DFT results

gallium mononitride (No. 136)
functional: LDA
remark: doubtful: it includes the strain energy of another functional's geometry
energy relative to the wurtzite structure: 62.43 meV/atom